Task: estimate the r²SCAN result for monoclinic cesium ditungstate [C2/c, no. 15].
Answer: net spin moment 0.00 μB per atom

Task: estimate the r2SCAN, of the electrons alone, at long wavelengths result for rhombohedral TiCrRu2As2 [R3m, no. 160].
Answer: refractive index 5.571 and Δn 0.572